Simulation summary

[r²SCAN] rhombohedral Ba₄O₁₂Re₂Y (R3̄m, rhombohedral): density of states at the Fermi energy = 0.28 per eV per atom
[r²SCAN] monoclinic P₄ScZr₃ (P2/c, monoclinic): density of states at the Fermi energy = 0.39 per eV per atom
[r²SCAN] tetragonal As₂CaIrRu (I4̄m2, tetragonal): density of states at the Fermi energy = 0.37 per eV per atom
[r²SCAN] monoclinic Ca₂La₃Pd₂ (C2/m, monoclinic): density of states at the Fermi energy = 0.73 per eV per atom